First-principles data

r²SCAN+rVV10 with HSE06 band edges gives Ti_i in rhombohedral Bi2Se3 (remark: a lower state may be missing; spin-orbit coupling matters here, and is left out; less sure for a partly filled d or f shell; this method missed its lab check) an ε(2+/3+) − Ev of 0.71 eV and an Ec − ε(2+/3+) of 0.09 eV.

r²SCAN gives interstitial H next to interstitial H in rhombohedral LaAlO3 (R-3c) (charge +2, Ci symmetry, atom: the other of the defect's two H, with 1 O and 2 La as neighbours) a H···A distance (A = nearest acceptor faced by O–H, here O) of 1.83 Å, an O···O distance to the nearest acceptor that the O–H bond points toward of 2.59 Å and an O-H···O angle to the nearest acceptor that the O-H bond points toward of 132 degrees.

r²SCAN predicts that a Ga atom (bonded to 4 O; 3.93 Å from the defect) at two interstitial H from a split H2 (charge 0; as one H on metal and a hydroxyl; the metals nearest to either H are Ga at 1.6 Å, Ga at 2.4 Å, Ga at 2.5 Å, Zn at 2.8 Å and Ga at 3.0 Å) in amorphous Ga-Zn oxide (Ga:Zn = 5:1) (remark: such values missed their lab check; a learned potential made the glass) has a ⁷¹Ga quadrupolar coupling constant C_Q of 21.8 MHz and a quadrupole asymmetry parameter η of 0.79.

GGA-PBEsol predicts that an adsorbed niobium cluster of 3 atoms on clean α-Al2O3(0001) (most stable configuration found, no reaction with the surface) (remark: the same calculation in r2SCAN+rVV10 missed its lab check; a much lower form may have been missed; the heaped form may be barely stable, or a saddle) has an average adatom–adatom binding energy per atom of the cluster, isolated-adatom reference (positive = attractive) of 1.74 eV, a detachment energy of one atom to an isolated adatom of 3.23 eV and an excess energy per atom relative to the bulk metal of 2.47 eV.

r²SCAN predicts that Sb-for-Cu substitution in amorphous Cu50Ta50 (averaged over the different sites) (remark: not checked against measurements; a learned potential made the glass; only 1 site gave a value; sites were chosen for an easy hop of the host's atom) has an attractive interaction energy with a neighbouring Cu vacancy (negative if repulsive) of 0.17 eV and an activation barrier for a jump into an adjacent vacant Cu site of 1.13 eV.

HSE gives Sb_Hf in ordered Hf0.5Zr0.5O2 (Pc, No. 7) (polar orthorhombic phase, Hf and Zr in alternate (001) planes, charge 0, spin 1/2, about C1 symmetry, nucleus: Sb with 6 O at 2.02 to 2.33 Å, part of the defect and with the most spin) (remark: this charge is never the stable one) a f-orbital spin population in the atom's PAW sphere of 0.002 electrons.

ωB97M-V/C-PCM//B3LYP-D4 gives the aqueous cleavage of the In-O bond of In(OH)2(H2O)-OSi(OH)3 (a cluster model of a silicate of In) by HF2⁻ (3 further explicit waters, etchant at 1 mol/L, a path on which the metal first binds the new group) (remark: this method missed its lab check; the change with temperature is unreliable; the metal has fewer neighbors than in many solids, so may react far more easily than its film; the metal may hold too few waters; ωB97M-V's barriers on metals are below measured ones; forms with a further bridge, which can be much lower, were left out) a base-10 logarithm of the per-bond Eyring rate in s⁻¹ at 80 °C and an etchant concentration of 1 mol L⁻¹ of 8.1.

r²SCAN-D4/SMD//B3LYP-D4 predicts that aqueous-phase scission of the molybdenum–oxygen bond in MoO2(OH)-OMoO2OH (a molecular model for MoO3) by HF (pathway with the entering group first bound to the metal, at 1 M etchant with 4 more explicit waters) (remark: this method missed its lab check; includes the metal's uptake of water; the metal may hold too few waters; forms with a further bridge, which can be much lower, were left out) has a G(reactant complex) − G(separated reactants) at 25 °C of 0.2 kJ mol⁻¹, a free energy of TS1 (Mo–F formation with H transfer) relative to the isolated reactants at 25 °C of 5.3 kJ mol⁻¹, a Gibbs free energy of the intermediate (bond intact, new non-water ligand on the metal) relative to the separated reactants at 25 °C of -35.5 kJ mol⁻¹, a Gibbs free energy ΔG at 25 °C of the second transition state, in which the Mo–O bond breaks and H is transferred, referenced to infinitely separated reactants of 5.1 kJ mol⁻¹ and a ΔG of the product complex vs. separated reactants (25 °C) of -6.2 kJ mol⁻¹.

HSE predicts that Sc on Mg's site next to a vacancy of Mg in MgO (Fm-3m) (charge 0, spin 1/2, about Cs symmetry, nucleus: Sc with 6 O at 2.03 to 2.18 Å, part of the defect, 4.59 Å from the atom with the most spin) (remark: transition-metal guests' couplings missed their lab check; HSE06, which gave the structure, may spread the hole too far) has a ⁴⁵Sc principal hyperfine coupling constant (smallest in magnitude) of 0.18 MHz, a scandium-45 principal hyperfine parameter of second-largest magnitude of -0.33 MHz, a principal ⁴⁵Sc hyperfine coupling constant (largest in magnitude) of -0.43 MHz and a core-polarisation contribution to A_iso(⁴⁵Sc) of 0.04 MHz.

r²SCAN gives Pca2₁ Hf0.5Zr0.5O2 with 3.12% Sr on cation sites, compensated by vacancies on 1.56% of O sites ((001) film, +1% biaxial strain, Zr16Hf15SrO63 SQS cell, homogeneous polarization switching via Pbcm with O crossing the cation planes) (remark: not checked against measurements) a switching barrier Eb of 163.7 meV per formula unit, a reaction energy of polarization switching, E_final − E_initial, without dopant rearrangement of 0.8 meV per formula unit and a half the switched polarization along c of 68.0 μC cm⁻².

transition-state theory on PBEsol predicts that a single Co adatom on the Ru(0001) surface whose outermost layer is one-quarter Bi (remark: not checked against measurements; the adatom is metastable, as it's lower once it enters or rearranges the surface; the clean slab's structure differs between functionals; the added element's arrangement is assumed; the prefactor is assumed, and may be tenfold off) has an exchange rate per path with a surface atom at 25 °C of 0.95 s⁻¹, an exchange rate per path with a surface atom at 100 °C of 350 s⁻¹, an exchange rate per path with a surface atom at 250 °C of 290000 s⁻¹ and an exchange rate per path with a surface atom at 400 °C of 1.2e+07 s⁻¹.

PBEsol at r²SCAN's lattice predicts that a Sc_Si-O_i pair in 4H-CSi (P63mc, No. 186) (4H polytype, charge -1, Cs symmetry, local vibrational mode: the 2nd highest of 3, mostly of atoms other than the defect's O) (remark: may lie within the host's longitudinal optical band) has a harmonic wavenumber of 981 cm⁻¹.

LAK on r²SCAN geometries predicts that an O atom (bonded to 2 In and 1 Ga; 2.76 Å from the defect) at an O vacancy with one H 2.9 Å away (charge -1; as H on metal; the missing O was bonded to 2 Ga and 1 Zn; the metals nearest to the vacant site are In at 2.1 Å, In at 2.1 Å, Zn at 2.2 Å, Zn at 3.3 Å and Ga at 3.4 Å) in amorphous In-Ga-Zn oxide (In:Ga:Zn = 2:1:2) (remark: such values missed their lab check; a learned potential made the glass; it may ionize in a larger cell; metals trap two of the electrons, and in HSE06 such forms are almost never as stable as charge +1; includes a lasting rearrangement of the glass) has a ¹⁷O quadrupolar coupling constant C_Q of 5.50 MHz.

r²SCAN + one-dimensional multiphonon theory with HSE06 coupling predicts that Bi_B in cubic AsB (F-43m, No. 216) (M_tot = 0 μ_B at q = +2, M_tot = 1 μ_B at q = +1) (remark: other routes probably dominate; such values missed their lab check badly, and real capture can be far faster) has a hole capture cross section by direct multiphonon emission at room temperature for the defect in charge state +1 of 5.3e-23 cm².

rev-vdW-DF2 on r²SCAN+rVV10 geometries predicts that one H2 molecule in La2Si2O7 glass (at one cell's bottleneck, in a ring of 2 La, 4 Si and 6 O atoms, centred 1.79 Å from the nearest atom of the undisturbed glass, closest contact H to O 2.05 Å) (remark: not checked against measurements; a learned potential made the glass; bonds of the glass change) has an overall permeation barrier along the optimal minimum-energy path (MEP) through the glass, referenced to the isolated gas species of 0.74 eV and a diffusion barrier (highest point on the lowest-barrier path through the glass, relative to the lowest-energy site) of 0.77 eV.

HSE gives a Lu_Hf-Sn_Hf pair in monoclinic HfO2 (charge +1, spin 1, about C1 symmetry, nucleus: O with 3 Hf at 2.05 to 2.21 Å, 2.58 Å from the atom with the most spin) a Fermi contact hyperfine coupling a_iso of ¹⁷O of -8.97 MHz, an anisotropic part b of the ¹⁷O hyperfine interaction (A∥ = a_iso + 2b) of -8.45 MHz, a ¹⁷O quadrupole coupling constant of -2.24 MHz, a η of 0.71, a local spin population from Voronoi analysis of 0.098 electrons and a s-projected spin magnetization within the atom's PAW sphere of 0.003 electrons.